{"compound": "Ru(0001), with a full layer of H in fcc hollows", "system": "intact adsorbed RuO4, coverage 0.99 per nm²", "method": "r2SCAN on r2SCAN+rVV10 geometries", "remark": "at best metastable, as a reacted form is lower", "work function with the adsorbate present [eV]": 5.90}